CrTa₁₇N₉ (Cm) (element: N, hole: whole) was studied in r2SCAN, with a whole hole, where its absorption cross-section at the first N K-edge peak with a full core hole equals 1.986 Mb.